According to r²SCAN+rVV10, C9H12N2O6 (space group P1) has a NN H–O separation of 0.98 Å, a NN H–N separation of 1.03 Å, a NN C–H separation of 1.08 Å, a NN C–O separation of 1.22 Å and a first-neighbor distance r(C–C) of 1.35 Å. According to r²SCAN+U+rVV10, UTiI6 (space group C2/m) has a hole effective mass at 4° from [101] of 4.2 mₑ, a m*h,b of 5.2 mₑ and a hole effective mass at 2° from [10−1] of 7.0 mₑ. According to HSE06, tetragonal AlInMnTe₄ (space group I-4, No. 82) has a calculated bandgap of 1.95 eV. According to r²SCAN, tetragonal GaPd₄Ba₄ (space group P4₂/n, No. 86) has an average QTAIM charge of Ba of 1.13 e, an average QTAIM charge of Pd of -1.16 e and an average QTAIM charge of Ga of 0.11 e. At the r²SCAN level, Mg3Au2Bi (space group P4/mmm) shows a C_abs/V of a small sphere in water (400–700 nm) of 12 μm²/μm³ and a C_abs/V of a small sphere in water (700–1350 nm) of 1.8 μm²/μm³. At the r²SCAN level, orthorhombic Rh₄MnNb₃ (space group Pmma, No. 51) shows a maximum sphere-projected spin moment of 3.79 μ_B and a relative energy of the lowest-lying non-altermagnetic spin structure (lowest altermagnet taken as zero) of -48 meV per magnetic atom. According to r²SCAN+rVV10, In3Sn2Bi2 (space group Immm) has an Im ε_inter at ħω = 0.5 eV of 106, an Im ε_inter at ħω = 0.75 eV of 83, an Im ε_inter at ħω = 1 eV of 60, an Im ε_inter at ħω = 1.25 eV of 47, an Im ε_inter at ħω = 1.5 eV of 37 and an Im ε_inter at ħω = 2 eV of 24. According to r²SCAN, tetragonal SnGaIn₂Ag (space group P4/nmm, No. 129) has a 4s-projected electron count per Ga site in the occupied bands of 1.3, a barycentre of the filled part of the Ga 4s band referenced to the Fermi energy of -5.49 eV, a 4p-projected electron count per Ga site in the occupied bands of 1.8, a barycentre of the filled part of the Ga 4p band referenced to the Fermi energy of -4.00 eV, a 5s-projected electron count per Sn site in the occupied bands of 1.5 and a barycentre of the filled part of the Sn 5s band referenced to the Fermi energy of -6.64 eV. At the r²SCAN+rVV10 level, SnN2F2 (space group Cm) shows a bulk modulus B0 of 12 GPa. At the r²SCAN level, orthorhombic In₃RuNb₁₂ (space group Pmmm, No. 47) shows an average volume of niobium atoms by Bader partitioning of 17.3 Å3, an average volume of ruthenium atoms by Bader partitioning of 21.4 Å3 and an average volume of indium atoms by Bader partitioning of 20.8 Å3. According to r²SCAN, orthorhombic Zn₆Hf₅Sc (space group Immm, No. 71) has a CIELAB lightness of 79, an a* of -1, a b* coordinate in CIELAB colour space of 1 and a chroma (C*ab) of 2. At the r²SCAN level, cubic Sn₄Rh₄Ca₃ (space group I-43m, No. 217) shows a CIELAB lightness of 74, an a* of -4, a b* coordinate in CIELAB colour space of 1 and a chroma (C*ab) of 4. At the r²SCAN+U level, triclinic Re₃FeLa₅O₁₆ (space group P-1, No. 2) shows an average QTAIM charge of La of 2.20 e, an average QTAIM charge of Fe of 1.49 e, an average QTAIM charge of Re of 2.44 e and an average QTAIM charge of O of -1.24 e. According to r²SCAN, monoclinic In₃Pt₂Ba₄ (space group C2/m, No. 12) has a 5p-projected electron count per Ba site in the occupied bands of 6.0, a barycentre of the filled part of the Ba 5p band referenced to the Fermi energy of -14.20 eV, a 5d-projected electron count per Pt site in the occupied bands of 9.2, a barycentre of the filled part of the Pt 5d band referenced to the Fermi energy of -2.96 eV, a 5s-projected electron count per In site in the occupied bands of 1.5 and a barycentre of the filled part of the In 5s band referenced to the Fermi energy of -5.29 eV. At the r²SCAN level, hexagonal Pt₂SrB (space group P6₂22, No. 180) shows an Im ε_inter at ħω = 3 eV of 10 and an Im ε_inter at ħω = 5 eV of 6.1. At the r²SCAN level, Ca8Pd2Ag (space group Cm) (remark: elastically unstable) shows a C11 of 49.5 GPa, a C12 of 17.6 GPa, a C13 of 16.3 GPa, a C22 of 48.1 GPa, a C23 of 18.1 GPa and a C33 of 34.0 GPa. According to r²SCAN, monoclinic NiMnZr₄P₂ (space group Pm, No. 6) has a Zr 4d partial density of states at the Fermi level per eV per Zr atom of 0.62, a Mn 3d partial density of states at the Fermi level per eV per Mn atom of 0.44, a Ni 3d partial density of states at the Fermi level per eV per Ni atom of 0.30 and a P 3p partial density of states at the Fermi level per eV per P atom of 0.081. According to r²SCAN+rVV10, monoclinic ScYNa₂Te₄ (space group P2/m, No. 10) has a density-of-states mass of conduction electrons of 1.3 mₑ, an effective density of states in the conduction band at 300 K of 3.8e+19 cm⁻³, an energy separation to the next conduction band of 0.01 eV, a hole effective mass mh* of 0.50 mₑ, a hole density-of-states effective mass of 0.90 mₑ and an effective valence band density of states (300 K) of 2.2e+19 cm⁻³. At the r²SCAN+rVV10 shifted to the HSE06 gap level, cubic BiAuSrBa (space group F-43m, No. 216) shows a direct-transition absorption coefficient α(589 nm) of 33 per μm and an ideal solar conversion efficiency of a 0.5 micron thick PV cell without phonon-assisted absorption of 16.1 %. At the r²SCAN+U level, RbNiCrF6 (space group P312) shows a Ni magnetic moment of -1.75 μ_B and a Cr magnetic moment of 2.42 μ_B. According to r²SCAN+U, Na3NiSc2O6 (space group C2/m) has a hole effective mass mh* at 3° from [100] of 6.0 mₑ, a m*h,b of 19 mₑ and a hole effective mass mh* at 3° from the (001) normal of 25 mₑ. At the r²SCAN level, tetragonal Co₂LaBP (space group I4mm, No. 107) shows a bare conduction-electron plasma energy Ep of 3.03 eV, a minimum Drude plasma frequency over polarization directions of 2.73 eV, a lowest plasmon energy ħω_pl of 14.11 eV, a solar absorptivity of the opaque material of 48 %, a light transmittance τv of a 10 nm layer of 28 % and a width of the hyperbolic frequency range of 0.00 eV. According to r²SCAN shifted to the HSE06 gap, monoclinic RuLuO₄ (space group P2₁/c, No. 14) has a refractive index at 589 nm in a direction 12° from the a axis of 3.28, a RI at 589 nm (along b) of 3.66 and a refractive index n for 589 nm light polarised at 20° to the c axis of 3.69. According to r²SCAN, Rb2Cd3(SO4)3(OH)2·2H2O (space group Cmc21) has a splitting of the top two valence bands of 0.00 eV.